Simulation summary

We ran r2SCAN+rVV10 on HfSnBr6 in P-31c and found that its shortest Hf–Br bond length is 2.62 Å and its shortest Sn–Br bond length is 2.94 Å. When potassium lead manganese bromide (K$_{2}$PbMnBr$_{6}$) in R$\bar{3}$, no. 148 is calculated with r2SCAN+U+rVV10, the shortest Mn–Br bond length is 2.69 Å, the shortest Pb–Br bond length is 3.00 Å and the shortest K–Br bond length is 3.24 Å.